L12 Cu3Pd, (311)-oriented surface, 6.6 Å thin film by optB86b-vdW (remark: doubtful) => DOS near EF (about ±0.2 eV) 0.355 states/eV per atom
PdNiIn3 [P-3m1], (10-10) surface, 11.5 Å film by HSEsol => DOS near EF (about ±0.2 eV) 0.357 states/eV per atom
Fe4Mo [I4/m] by MS-B86bl (remark: doubtful) => DOS near EF (about ±0.2 eV) 0.622 states/eV per atom, spin polarization P close to the Fermi level 11.53 %, maximum atom-resolved spin moment 2.258 μ_B
AgIn2Sr [R-3m], (11-20)-oriented surface, 4.7 Å thin film by PBEsol => DOS near EF (about ±0.2 eV) 0.930 states/eV per atom